DFT results

SrCa2SnN (P4/mmm) / r²SCAN+rVV10 / real part of the relative permittivity at 633 nm: 3.9 / imaginary part of the dielectric function at 633 nm: 1.4
ScRu2GaC (Cmcm) / r2SCAN / real part of the relative permittivity at 633 nm: 4.2 / imaginary part of the dielectric function at 633 nm: 23
Ba2Ga3Si (Fmmm) / r2SCAN / real part of the relative permittivity at 633 nm: 4.3 / imaginary part of the dielectric function at 633 nm: 16
Ba4PtAu (P4/mmm) / r2SCAN / real part of the relative permittivity at 633 nm: -4.6 / imaginary part of the dielectric function at 633 nm: 4.1
Y2RhPt (Amm2) / r2SCAN / real part of the relative permittivity at 633 nm: 0.24 / imaginary part of the dielectric function at 633 nm: 24
Sc3PdAl3Si2 (P-62m) / r2SCAN / real part of the relative permittivity at 633 nm: 9.7 / imaginary part of the dielectric function at 633 nm: 22
CaAu4Zn (Cmcm) / r2SCAN / real part of the relative permittivity at 633 nm: -18 / imaginary part of the dielectric function at 633 nm: 12
Sc8Ru2In (Imm2) / r2SCAN / real part of the relative permittivity at 633 nm: 5.3 / imaginary part of the dielectric function at 633 nm: 22
Y6RuCu5 (Cmmm) / r2SCAN / real part of the relative permittivity at 633 nm: -1.8 / imaginary part of the dielectric function at 633 nm: 11
CaNi4GeP2 (P4/mmm) / r2SCAN / real part of the relative permittivity at 633 nm: -1.7 / imaginary part of the dielectric function at 633 nm: 13
YMg3Zn8 (R3m) / r2SCAN / real part of the relative permittivity at 633 nm: -15 / imaginary part of the dielectric function at 633 nm: 29
Mg2In8Bi (P4/mmm) / r2SCAN / real part of the relative permittivity at 633 nm: -37 / imaginary part of the dielectric function at 633 nm: 21
La2GaSi3 (Imm2) / r2SCAN / real part of the relative permittivity at 633 nm: -0.57 / imaginary part of the dielectric function at 633 nm: 17
YFeIr (Imma) / r2SCAN / real part of the relative permittivity at 633 nm: 1.8 / imaginary part of the dielectric function at 633 nm: 22
CaIr2Ge2 (P4/nmm) / r2SCAN / real part of the relative permittivity at 633 nm: -5.8 / imaginary part of the dielectric function at 633 nm: 17
MnFeZn2 (I4/mmm) / r2SCAN / real part of the relative permittivity at 633 nm: -2.9 / imaginary part of the dielectric function at 633 nm: 15
Rb3Hg4F12 (Im-3) / r2SCAN / real part of the relative permittivity at 633 nm: 1.7 / imaginary part of the dielectric function at 633 nm: 0.09
Mg2AlSn (I4/mmm) / r2SCAN / real part of the relative permittivity at 633 nm: -31 / imaginary part of the dielectric function at 633 nm: 38
Zr3RhC (Cmcm) / r2SCAN / real part of the relative permittivity at 633 nm: -0.86 / imaginary part of the dielectric function at 633 nm: 19
RuGe (Pm-3m) / r2SCAN / real part of the relative permittivity at 633 nm: 6.4 / imaginary part of the dielectric function at 633 nm: 15
Ag2CuS2 (Immm) / r2SCAN / real part of the relative permittivity at 633 nm: 6.1 / imaginary part of the dielectric function at 633 nm: 4.1
Nb2RuIr (P4/mmm) / r2SCAN / real part of the relative permittivity at 633 nm: 16 / imaginary part of the dielectric function at 633 nm: 35
Sr2RuIrSi2 (P-4m2) / r2SCAN / real part of the relative permittivity at 633 nm: 0.50 / imaginary part of the dielectric function at 633 nm: 9.2
PtRhO4 (P2/m) / r2SCAN / real part of the relative permittivity at 633 nm: 6.8 / imaginary part of the dielectric function at 633 nm: 5.1